Simulation summary

Task: estimate the PBEsol result for Ta diffusion along the (10-11)[1-210] symmetric tilt grain boundary in hcp Ru (remark: the same calculation in r2SCAN missed its lab check).
Answer: diffusion activation energy along [1-210], including any defect formation 4.10 eV, diffusion activation energy along [10-1-2], including any defect formation 4.84 eV, change in diffusion activation energy from bulk to boundary (direction of lowest activation energy) -1.26 eV and activation energy of the triple product sδD_gb minus that of bulk diffusion (easiest direction) -1.66 eV

Q: What does r2SCAN give for a Zn atom (neighbours O at 1.92 and 2.00 Å; H at 1.62 and 1.67 Å; nearest metal Ga at 3.01 Å; 1.62 Å from the defect) at an O vacancy holding two H (charge +1; as two H on metals; the missing O was bonded to 1 Ga and 2 Zn; nearest metals Zn at 1.7 Å, Zn at 2.6 Å, Ga at 3.5 Å, Zn at 3.5 Å and Zn at 3.5 Å) in a-InGaZnO4 (remark: a learned potential made the glass; the isotropic part lacks core polarization; this form is never the stable one in HSE06)?
A: The ⁶⁷Zn Fermi contact coupling constant is -83.0 MHz, the smallest-magnitude principal value of the ⁶⁷Zn hyperfine tensor is -59.0 MHz, the principal ⁶⁷Zn hyperfine coupling constant of intermediate magnitude is -89.0 MHz and the ⁶⁷Zn HFC tensor principal value of greatest magnitude is -102 MHz.